Simulation summary

[a mean-field microkinetic model on RPBE//rev-vdW-DF2 (worse than guessing on published processes)] platinum thermal ALD on Pt(111), metal precursor Pt(CH3)2(CO)2, co-reactant 1,3-C6H8 (1,3-cyclohexadiene), doses: 10 Pa for 2 s then 100 Pa for 10 s, with 5 s purges, chd: 1,3-cyclohexadiene (remark: this model missed its lab check; the model has no sink for the precursor's carbon, so any that stays limits growth; self-limited growth, with solid C favoured; not yet steady): net Pt growth per cycle at 200 °C = 0.55 atoms/nm², net Pt growth per cycle at 300 °C = 0.67 atoms/nm², net Pt growth per cycle at 400 °C = 0.87 atoms/nm²
[a mean-field microkinetic model on r²SCAN+rVV10//rev-vdW-DF2 (worse than guessing on published processes)] PtSi deposition on the Si-terminated (011) face of PtSi (indexed with b < a < c) by thermal ALD with successive exposures to Pt(CH3)2(CO)2 and SiH3Cl, doses: 10 Pa for 2 s then 100 Pa for 10 s, with 5 s purges (remark: this model missed its lab check; growth from the precursor alone may be false; the model has no sink for the precursor's carbon, so any that stays limits growth; some by-products' volatility is assumed; saturation is unsure, as dense layers rebuild the surface; no growth of PtSi, with solid SiO2 favoured; that may be false, as this functional puts deposition too far uphill): net Pt growth per cycle at 200 °C = 0.00 atoms/nm², net Si growth per cycle at 200 °C = 0.00 atoms/nm²